Computed values

Tl2CuCoO4 (space group No. 70) by r²SCAN+U+rVV10 → volume 19.2 Å³/atom
C10H11CdNO8 (space group No. 2) by r²SCAN+rVV10 → volume 9.2 Å³/atom
SrPd2Al9 (space group P6/mmm) by DFT (r2SCAN) → volume 19.1 Å³/atom
MgGaSn2 (space group No. 65) by DFT (r2SCAN) → volume 23.1 Å³/atom
Dy4Co3Ga16 (space group No. 123) by DFT (r2SCAN) → volume 17.0 Å³/atom
Ho3Co11B4 (space group P6/mmm) by DFT (r2SCAN) → volume 11.7 Å³/atom
Sc5Ni2Ir (space group No. 140) by DFT (r2SCAN) → volume 18.5 Å³/atom
Ba2CrN3 (space group No. 63) by DFT (r2SCAN) → volume 18.6 Å³/atom